r²SCAN on HSE06 geometries predicts that a zinc–oxygen divacancy (V_Zn–V_O) in wurtzite ZnO in P6_3mc (charge +1, spin 1/2, about C1 symmetry, nucleus: Zn with 4 O at 1.93 to 2.00 Å, 2.0 Å from the atom with the most spin, the higher in isotropic coupling's size of 2 such) has a quadrupole coupling eQVzz/h of ⁶⁷Zn of 9.25 MHz and a net spin on the atom (in its Voronoi cell) of 0.015 electrons.
HSE06 predicts that the silicon–nitrogen complex (Si_Ga–N_O) in InGaZnO4 in P2/m (Ga and Zn ordered in rows, charge +1, spin 1/2, on the O site with 2 Ga and 2 Zn at a mean 2.03 Å, about C1 symmetry, nucleus: Zn with 4 O at 1.94 to 1.98 Å, 2.59 Å from the atom with the most spin) has a quadrupole coupling eQVzz/h of ⁶⁷Zn of -6.70 MHz, a field-gradient asymmetry η of 0.71, a net spin on the atom (in its Voronoi cell) of 0.010 electrons, a net s spin on the atom (in its PAW sphere) of -0.003 electrons, a net p spin on the atom (in its PAW sphere) of -0.003 electrons and a net d spin on the atom (in its PAW sphere) of 0.012 electrons.